## amorphous In-Ga-Zn oxide (In:Ga:Zn = 4:1:1), In atom (with a share of the trapped electrons; neighbours O at 2.01, 2.16 and 2.19 Å; nearest metal In at 2.74 Å; 4.03 Å from the defect) at interstitial H (charge -1; as a hydroxyl; nearest metals In at 2.6 Å, In at 2.7 Å, In at 2.7 Å, In at 3.0 Å and In at 3.1 Å)
DFT (r2SCAN) results
remark: a learned potential made the glass; it may ionize in a larger cell; metals trap two of the electrons, and in HSE06 such forms are almost never as stable as charge +1
defect-induced increase in the s-electron population of the atom's sphere: 0.18